BaSrMgSbAs [No. 36] / HSE06 hybrid DFT / electronic permittivity: 8.28 / refractive index: 2.88 / birefringence: 0.081 / reflectance below the gap: 0.234 / electronic polarisability: 28.0 Å³ per formula unit
Y<sub>2</sub>TiSnO<sub>7</sub> [No. 74] / HSE06 hybrid DFT / electronic permittivity: 4.29 / refractive index: 2.07 / birefringence: 0.040 / reflectance below the gap: 0.121 / electronic polarisability: 16.8 Å³ per formula unit
Ba<sub>4</sub>P<sub>2</sub>O [No. 139] / HSE06 hybrid DFT / electronic permittivity: 6.89 / refractive index: 2.63 / birefringence: 0.073 / reflectance below the gap: 0.201 / electronic polarisability: 34.7 Å³ per formula unit
Ba<sub>2</sub>SnTe<sub>2</sub>S<sub>2</sub> [No. 11] / r2SCAN and r2SCAN+rVV10 / electronic permittivity: 6.15 / ionic permittivity: 6.62 / refractive index: 2.48 / birefringence: 0.263 / reflectance below the gap: 0.181 / electronic polarisability: 35.1 Å³ per formula unit
strontium ruthenium fluoride SrRuF₆ [#5] / HSE06 hybrid DFT / electronic permittivity: 2.28 / refractive index: 1.51 / birefringence: 0.029 / reflectance below the gap: 0.041 / electronic polarisability: 8.90 Å³ per formula unit
InPO<sub>4</sub> (indium phosphate) [No. 62] / r2SCAN meta-GGA / electronic permittivity: 3.02 / ionic permittivity: 5.86 / refractive index: 1.74 / birefringence: 0.017 / reflectance below the gap: 0.073 / electronic polarisability: 7.16 Å³ per formula unit [experimental value: InPO4 (orthorhombic, Cmcm): refractive index = 1.623 (greatest principal value)]
Ba<sub>2</sub>Ni(PO<sub>4</sub>)<sub>2</sub> [No. 14] / r2SCAN+U and HSE06 / electronic permittivity: 2.84 / refractive index: 1.68 / birefringence: 0.022 / reflectance below the gap: 0.065 / electronic polarisability: 17.2 Å³ per formula unit / highest polar longitudinal frequency: 1169 cm-1
orthorhombic BTO / r2SCAN meta-GGA (remark: has imaginary modes) / electronic permittivity: 5.29 / refractive index: 2.30 / birefringence: 0.145 / reflectance below the gap: 0.155 / electronic polarisability: 9.15 Å³ per formula unit / highest polar longitudinal frequency: 720 cm-1 [experimental value: refractive index = 2.395 (orthorhombic, at 589 nm, least principal value), size of the birefringence = 0.115 (orthorhombic, single crystal, 273 K, n_a - n_b, orthorhombic axes, a polar); BaTiO3 (P4mm): electronic permittivity = 5.76 (square of refractive index)]
CoSr₃ON₂ [#123] / HSE06 hybrid DFT / electronic permittivity: 4.99 / refractive index: 2.23 / birefringence: 0.072 / reflectance below the gap: 0.146 / electronic polarisability: 17.3 Å³ per formula unit
Li<sub>2</sub>SeO<sub>4</sub>·H<sub>2</sub>O [No. 4] / r2SCAN meta-GGA / electronic permittivity: 2.34 / ionic permittivity: 2.48 / refractive index: 1.53 / birefringence: 0.037 / reflectance below the gap: 0.044 / electronic polarisability: 8.24 Å³ per formula unit
Na2S [Pnma] / r2SCAN meta-GGA / electronic permittivity: 3.53 / ionic permittivity: 6.30 / refractive index: 1.88 / birefringence: 0.010 / reflectance below the gap: 0.093 / electronic polarisability: 6.92 Å³ per formula unit
MgNi2O4 [I41/a] / PBEsol+U / electronic permittivity: 10.5 / ionic permittivity: 3.59 / refractive index: 3.23 / birefringence: 0.168 / reflectance below the gap: 0.278 / electronic polarisability: 12.7 Å³ per formula unit
BaCu<sub>2</sub>CrS<sub>4</sub> [No. 23] / r2SCAN and HSE06 (remark: has imaginary modes) / electronic permittivity: 6.77 / refractive index: 2.60 / birefringence: 0.274 / reflectance below the gap: 0.198 / electronic polarisability: 28.4 Å³ per formula unit / highest polar longitudinal frequency: 426 cm-1
Sr<sub>9</sub>Cu<sub>2</sub>Zn<sub>4</sub>O<sub>14</sub> [No. 12] / HSE06 hybrid DFT / electronic permittivity: 3.60 / refractive index: 1.90 / birefringence: 0.040 / reflectance below the gap: 0.096 / electronic polarisability: 49.5 Å³ per formula unit
Zn<sub>2</sub>P<sub>2</sub>S<sub>7</sub> [No. 5] / r2SCAN meta-GGA / electronic permittivity: 5.31 / ionic permittivity: 2.95 / refractive index: 2.31 / birefringence: 0.142 / reflectance below the gap: 0.156 / electronic polarisability: 33.6 Å³ per formula unit
Sn2Se3S [P-1] / r2SCAN and r2SCAN+rVV10 / electronic permittivity: 7.73 / ionic permittivity: 6.73 / refractive index: 2.78 / birefringence: 0.588 / reflectance below the gap: 0.222 / electronic polarisability: 25.7 Å³ per formula unit
Ba<sub>2</sub>Ca<sub>2</sub>BiPO [No. 107] / HSE06 hybrid DFT / electronic permittivity: 7.66 / refractive index: 2.77 / birefringence: 0.259 / reflectance below the gap: 0.220 / electronic polarisability: 32.6 Å³ per formula unit
TmCrO<sub>4</sub> [No. 98] / HSE06 hybrid DFT / electronic permittivity: 4.13 / refractive index: 2.03 / birefringence: 0.223 / reflectance below the gap: 0.116 / electronic polarisability: 9.25 Å³ per formula unit
ZnAlON [No. 26] / r2SCAN meta-GGA / electronic permittivity: 4.17 / ionic permittivity: 4.84 / refractive index: 2.04 / birefringence: 0.077 / reflectance below the gap: 0.117 / electronic polarisability: 5.41 Å³ per formula unit
NSe<sub>2</sub> [No. 1] / HSE06 hybrid DFT / electronic permittivity: 4.72 / refractive index: 2.17 / birefringence: 0.933 / reflectance below the gap: 0.137 / electronic polarisability: 11.1 Å³ per formula unit
Y<sub>2</sub>AgF<sub>7</sub> [No. 166] / HSE06 hybrid DFT / electronic permittivity: 2.33 / refractive index: 1.53 / birefringence: 0.012 / reflectance below the gap: 0.043 / electronic polarisability: 10.7 Å³ per formula unit
CuCo<sub>2</sub>F<sub>9</sub> [No. 5] / HSE06 hybrid DFT / electronic permittivity: 3.23 / refractive index: 1.80 / birefringence: 0.018 / reflectance below the gap: 0.081 / electronic polarisability: 16.5 Å³ per formula unit
CaSn<sub>3</sub>Te<sub>4</sub> [No. 65] / HSE06 hybrid DFT / electronic permittivity: 22.8 / refractive index: 4.78 / birefringence: 0.259 / reflectance below the gap: 0.428 / electronic polarisability: 53.9 Å³ per formula unit
LaAuS<sub>2</sub> [No. 58] / HSE06 hybrid DFT / electronic permittivity: 6.41 / refractive index: 2.53 / birefringence: 0.211 / reflectance below the gap: 0.188 / electronic polarisability: 15.5 Å³ per formula unit
BiCuSF2 [Cmcm] / HSE06 hybrid DFT / electronic permittivity: 4.96 / refractive index: 2.23 / birefringence: 0.202 / reflectance below the gap: 0.145 / electronic polarisability: 12.0 Å³ per formula unit
Sr<sub>2</sub>ZnUO<sub>6</sub> [No. 14] / HSE06 hybrid DFT / electronic permittivity: 3.97 / refractive index: 1.99 / birefringence: 0.015 / reflectance below the gap: 0.110 / electronic polarisability: 16.5 Å³ per formula unit
Ag<sub>2</sub>CuF<sub>4</sub> [No. 65] / HSE06 hybrid DFT / electronic permittivity: 2.49 / refractive index: 1.58 / birefringence: 0.057 / reflectance below the gap: 0.050 / electronic polarisability: 8.90 Å³ per formula unit
BaSrMgAsP [No. 36] / r2SCAN and r2SCAN+rVV10 / electronic permittivity: 7.50 / ionic permittivity: 7.71 / refractive index: 2.74 / birefringence: 0.021 / reflectance below the gap: 0.216 / electronic polarisability: 23.7 Å³ per formula unit
CuGaSnSe4 [I-4] / HSE06 hybrid DFT / electronic permittivity: 7.88 / refractive index: 2.81 / birefringence: 0.045 / reflectance below the gap: 0.225 / electronic polarisability: 28.6 Å³ per formula unit
ZnPdTeO<sub>6</sub> [No. 163] / HSE06 hybrid DFT / electronic permittivity: 5.21 / refractive index: 2.28 / birefringence: 0.440 / reflectance below the gap: 0.153 / electronic polarisability: 14.0 Å³ per formula unit
Ba<sub>2</sub>Ho(BO<sub>3</sub>)<sub>2</sub>Cl [No. 11] / r2SCAN meta-GGA / electronic permittivity: 3.12 / ionic permittivity: 7.95 / refractive index: 1.77 / birefringence: 0.088 / reflectance below the gap: 0.077 / electronic polarisability: 18.8 Å³ per formula unit
TlBF<sub>4</sub> (thallium tetrafluoroborate) [No. 62] / r2SCAN meta-GGA / electronic permittivity: 2.30 / ionic permittivity: 6.84 / refractive index: 1.52 / birefringence: 0.005 / reflectance below the gap: 0.042 / electronic polarisability: 6.65 Å³ per formula unit